{"formula": "orthorhombic CO2", "sg": "Pnma", "case": "at 1 gigapascals", "xc": "r2SCAN+D3(BJ)", "lattice constant a [Å]": 8.816, "lattice constant b [Å]": 4.958, "lattice constant c [Å]": 3.542, "density [g/cm³]": 1.889, "mean distance to the nearest neighbour [Å]": 1.160, "shortest distance from O to its first shell of neighbours [Å]": 1.160, "measured": "CO2 (solid, Pa-3) at ambient pressure: density = 1.6 g/cm³"}